Simulation summary

The (100) surface of Zr4TiIn3 (I4/mmm) (10.8 Å film) was studied in PBEsol, where its surface energy equals 1.6 J/m².
Ti₃AgTe₆(112̄0) surface (R3̄, No. 148) (6.6 Å slab) was studied in HSEsol (remark: doubtful: it includes the strain energy of another functional's geometry), where its surface energy equals 0.5 J/m².
Within HSE06, the (101) surface of PtIn2 (I4/mcm) (4.2 Å film) (remark: doubtful: it includes the strain energy of another functional's geometry) is found to have a surface energy of 0.8 J/m².
rock-salt tin arsenide(110) surface (4.0 Å slab) was studied in LDA (remark: doubtful: it includes the strain energy of another functional's geometry), where its surface energy equals 0.6 J/m².
BaCuBiSe₃(010) surface (P2₁/m, No. 11) (4.2 Å slab) was studied in r²SCAN+SOC (remark: doubtful: it includes the strain energy of another functional's geometry), where its surface energy equals 0.4 J/m².
Within PBEsol, CdGaSbSe(112̄0) surface (R3m, No. 160) (10.8 Å slab) is found to have a surface energy of 0.4 J/m².
YbPb(110) surface (P4/mmm, No. 123) (5.0 Å slab) was studied in r²SCAN+SOC (remark: doubtful: it includes the strain energy of another functional's geometry), where its surface energy equals 0.6 J/m².
Within r²SCAN+SOC, the (10-10) surface of ScZrSnC (P63mc) (11.6 Å film) (remark: doubtful: it includes the strain energy of another functional's geometry) is found to have a surface energy of 2.1 J/m².